Computed values

We ran HSE06 ΔSCF on r2SCAN geometries on a vanadium-for-gallium substitution in monoclinic ZnGaInO4 (P2/m, monoclinic) (Ga and Zn ordered in rows, charge +2, atom: O with 1 V at 1.71 Å and 2 Zn at 2.08 Å, 1.7 Å from the defect) (remark: such values missed their lab check) and found that its ΔE_B(O 1s) relative to the same site in the perfect lattice is 1.53 eV and its O 1s core-level binding energy shift relative to the average over O sites in the perfect crystal is 1.59 eV.